DFT results

r²SCAN predicts that a neutral silicon-on-germanium antisite defect in ordered Ge0.2Si0.8 (No. 166) (30-site supercell, μ_Ge at the Ge-rich limit) (remark: doubtful: it includes the strain energy of another functional's geometry) has a defect formation energy of -0.03 eV. PBE gives HfGeSi4N8 (No. 6) an average distance from Ge to its 4 nearest neighbors of 1.859 angstrom and an average distance from Hf to its 4 nearest neighbors of 1.989 angstrom. SevenNet-l3i5 (machine-learned potential) gives ordered Cd0.25Zn0.75O (No. 38) a bulk modulus K of 108 GPa. SevenNet-0+D3(BJ) (machine-learned potential) gives a (001) slab of NaCl-type LiF (slab thickness = 13.7 Å) an E_surf of 0.59 J/m^2. In the lab, LiF (Fm-3m) shows a surface energy of 0.34 J/m² (experimental). r²SCAN gives a (11-20) slab of CaZn2AsSb (No. 156) (slab thickness = 8.5 Å) a calculated energy band gap of 1.07 eV. PBE predicts that a cobalt atom occupying a chromium lattice site (next to 12 Cr and 2 P) in Cr3P (No. 82) (8.33% Co doping) has a length of lattice vector a of 9.078 angstrom, a lattice parameter c of 4.469 angstrom and an average distance from the dopant site to its 14 nearest neighbors of 2.652 angstrom. PBEsol predicts that a (10-11) slab of GeSb2Te4 (No. 166) (slab thickness = 11.0 Å) has a work function φ of 4.37 eV. PBE+D3(BJ) predicts that CeLaTe6 (No. 38) has a magnetization M of 0.08 μB per atom.